Calculated properties

* (0001) CaCu5-type LaCu5 surface (P6/mmm): the study of adsorption in HSE06 (starting from r²SCAN's structures) HSE06 ΔE_ads(H) -0.744 eV